Formula; Symmetry; Functional; Calculated excess of the least direct gap over the band gap, by the optimally tuned hybrid [eV]
gamma-Sr₂GeSe₄; -; an optimally tuned hybrid (PBE-based, with a spin-orbit correction); 0.08
cesium silver hafnium selenide CsAgHfSe₃; Cmcm; an optimally tuned hybrid (PBE-based, with a spin-orbit correction); 0.00